Formula  Symmetry  Method  Remark  Alloy formation enthalpy from the R-3m parent compounds LaCuO2 and InCuO2 [meV per atom]
LaIn3Cu4O8  R-3m  PBEsol  doubtful: the cell and its end members may not have kept one structure  48.16